First-principles data

GaAsSiS (space group P3m1) by SevenNet-l3i5+D3(BJ) (machine-learned potential) -> isotropic shear modulus μ (Hill approximation) 19.48 GPa, aggregate Young's modulus Y (VRH) 50.51 GPa, elastic modulus C11 105.4 GPa, elastic modulus C12 43.24 GPa, elastic modulus C13 18.74 GPa, elastic modulus C33 44.82 GPa